With r2SCAN on r2SCAN+rVV10 geometries, we obtain for an O atom (bonded to C and Ta; accepting 2 H bonds from O; one of 5 alike) of intact adsorbed Ta(OEt)5 on hydroxylated α-Al2O3(0001), with 15.3 bridging OH per nm² (coverage 0.73 per nm²) a Bader charge of O (ground state) of -1.20 e, a Bader charge of O (with the core hole, counting its charge) of -0.72 e, an adsorbate's gain of Bader electrons with the core hole (which overstates the charge transfer) of 0.12 and a range of the initial-state O 1s shifts over the like atoms (highest less lowest) of 0.49 eV.

With r2SCAN on r2SCAN+rVV10 geometries, we obtain for an O atom (bonded to Mo, and to Zn of the surface) of intact adsorbed MoO2Cl2 on bare wurtzite ZnO(10-10) (coverage 0.75 per nm²) (remark: partly dissociated, with a bond stretched by over 18%; at best metastable, as a reacted form is lower) a Bader charge of O (ground state) of -0.94 e.

With DFT-r2SCAN, we obtain for Ge on La's site next to a vacancy of O in hexagonal La2O3 [P-3m1] (charge -1, on the O site with 4 La at 2.37 to 2.45 Å) a Bader charge of O (one atom 4.1 Å from the defect's centre) of -1.37 e, a Bader charge of La (one atom 4.3 Å from the defect's centre) of 2.06 e, a Bader charge of O (one atom 4.4 Å from the defect's centre) of -1.41 e, a Bader charge of La (one atom 5.2 Å from the defect's centre) of 2.08 e and a Bader charge of La (one atom 5.4 Å from the defect's centre) of 2.08 e.

With r2SCAN on r2SCAN+rVV10 geometries, we obtain for a surface O atom (bonded to H and Zr; accepting an H bond from O; 0.4 Å above the adsorbate-free surface's top heavy atom) beside intact adsorbed 1,3-dimethylimidazol-2-ylidene on (1̄11)-oriented monoclinic ZrO₂ after surface hydroxylation (4.5 × 10¹⁴ OH/cm² in bridging sites) (coverage = 0.75/nm2) (remark: a bond of the surface opens) a Bader charge of O (ground state) of -1.27 e and a Bader charge of O (with the core hole, counting its charge) of -0.78 e.

Calculations on an Au_Ti center in tetragonal STO [I4/mcm, #140] (charge -3, atom: O with 1 Ti at 1.86 Å, 1 Au at 1.98 Å and 2 Sr at 2.36 to 2.45 Å, 2.0 Å from the defect) with DFT-r2SCAN yield a Bader charge of O (ground state) of -1.15 e and a change in the Bader charge of O (from the perfect crystal) of 0.16 e.

With r2SCAN on r2SCAN+rVV10 geometries, we obtain for an O atom (in GeH3O3; bonded to 2 O) of the adsorbed product of the step O-GeH3* + O3 → O-GeH2(OOOH)* (earlier: Ge2H6 binds at O-H and loses GeH3 as GeH4; GeH3 = germyl) on hydroxylated α-cristobalite SiO₂(101) (single silanols, 4.9 OH/nm²) (coverage = 0.61/nm2) (remark: the product may have lower forms) a Bader charge of O (ground state) of -0.05 e.

With r2SCAN on r2SCAN+rVV10 geometries, we obtain for a surface O atom (bonded to Ga and In, and to Al of the adsorbate; 1.2 Å below the adsorbate-free surface's top heavy atom) beside the adsorbed product of the step O-AlEt2* + H2O → O-AlEt(OH)* + C2H6 (earlier: AlEt3 monomer binds at O-H and loses Et as C2H6) on am-InGaZnO₄ with a surface OH concentration of 6.9 per nm² (coverage = 0.86/nm2) (remark: one small patch, and a learned potential made the glass; the surface is metastable, as it has a lower form; the product may have lower forms) a Bader charge of O (ground state) of -1.40 e and a Bader charge of O (with the core hole, counting its charge) of -0.83 e.

Calculations on a nearest-neighbor W_In–C_O pair in bixbyite indium(III) oxide [Ia3̄, #206] (net charge +3, at the In lattice position having 6 O atoms 2.13 to 2.23 Å away) with DFT-r2SCAN yield a Bader charge of O (one atom 1.5 Å from the defect's centre) of -1.08 e, a Bader charge of O (one atom 2.3 Å from the defect's centre) of -1.24 e, a Bader charge of O (mean over 2 atoms 2.4 Å from the defect's centre) of -1.23 e, a Bader charge of O (one atom 2.8 Å from the defect's centre) of -1.25 e, a Bader charge of In (mean over 3 atoms 3.1 Å from the defect's centre) of 1.88 e and a Bader charge of O (one atom 3.6 Å from the defect's centre) of -1.27 e.

With DFT-r2SCAN, we obtain for a nearest-neighbor Mg_Sc–Mg_Sc pair in cubic scandia (charge 0, on the Sc site with 6 O at 2.08 to 2.16 Å and the Sc site with 6 O at 2.12 Å, atom: O with 1 O at 1.53 Å, 2 Mg at 2.04 to 2.34 Å and 1 Sc at 2.29 Å, 2.0 Å from the defect) a Bader charge of O (ground state) of -0.82 e and a change in the Bader charge of O (from the perfect crystal) of 0.56 e.

With r2SCAN on r2SCAN+rVV10 geometries, we obtain for a surface O atom (bonded to 2 Hf; level with the adsorbate-free surface's top heavy atom) beside intact adsorbed SiMe3Cl on bare monoclinic HfO2(001) (coverage 0.95 per nm²) (remark: the surface is metastable, as it has a lower form; at best metastable, as a reacted form is lower; a bond of the surface opens) a Bader charge of O (ground state) of -1.25 e and a Bader charge of O (with the core hole, counting its charge) of -0.75 e.

With r2SCAN on r2SCAN+rVV10 geometries, we obtain for a surface O atom (bonded to Pt, and to C of the adsorbate; 0.9 Å above the adsorbate-free surface's top heavy atom) beside reacted acetic acid (split into C2H3O (on O and Pt) and OH (on Pt)) on (2×2) phase of fcc-site O on Pt(111) at 1/4 ML coverage (coverage = 0.94/nm2) (remark: other products may be lower) a Bader charge of O (ground state) of -1.08 e and a Bader charge of O (with the core hole, counting its charge) of -0.70 e.

With DFT-r2SCAN, we obtain for a nearest-neighbor V_Mg–Sc_Mg pair in magnesium oxide (MgO) (charge -1, atom: O with 5 Mg at 1.98 to 2.05 Å, 2.2 Å from the defect) a Bader charge of O (ground state) of -1.64 e and a change in the Bader charge of O (from the perfect crystal) of 0.03 e.

Calculations on interstitial O in Nb [Im-3m] (108-site supercell) with DFT-r2SCAN yield a Bader charge of O of -1.38 e, a shortest O-Nb distance of 2.05 Å, a coordination number of O of 6, a relaxation volume of 6.9 Å³, a lowest principal value of the elastic dipole tensor of 5.2 eV and a middle principal value of the elastic dipole tensor of 5.2 eV.

With r2SCAN on r2SCAN+rVV10 geometries, we obtain for an O atom (bonded to C and Si, and to Mo of the surface; one of 2 alike) of intact adsorbed SiPh(OMe)3 on bare Mo(110) (coverage 0.65 per nm²) a Bader charge of O (ground state) of -1.40 e, a Bader charge of O (with the core hole, counting its charge) of -0.84 e and an adsorbate's gain of Bader electrons with the core hole (which overstates the charge transfer) of 0.49.

Calculations on a nearest-neighbor Hᵢ–Sr_La pair in rhombohedral LAO [R3̄c, #167] (defect charge of 0) with DFT-r2SCAN yield a Bader charge of O (one atom 2.9 Å from the defect's centre) of -1.57 e, a Bader charge of O (one atom 3.1 Å from the defect's centre) of -1.57 e, a Bader charge of La (one atom 3.1 Å from the defect's centre) of 2.14 e, a Bader charge of O (one atom 3.2 Å from the defect's centre) of -1.57 e, a Bader charge of O (one atom 3.3 Å from the defect's centre) of -1.56 e and a Bader charge of La (one atom 3.4 Å from the defect's centre) of 2.16 e.

With DFT-r2SCAN, we obtain for a nearest-neighbor Hᵢ–F_O pair in alpha-tin monoxide [P4/nmm, #129] (defect charge of +2) a Bader charge of O (one atom 3.3 Å from the defect's centre) of -1.30 e, a Bader charge of O (one atom 3.4 Å from the defect's centre) of -1.31 e, a Bader charge of Sn (mean over 2 atoms 3.5 Å from the defect's centre) of 1.34 e, a Bader charge of O (one atom 3.6 Å from the defect's centre) of -1.31 e, a Bader charge of Sn (one atom 3.6 Å from the defect's centre) of 1.32 e and a Bader charge of Sn (one atom 3.8 Å from the defect's centre) of 1.32 e.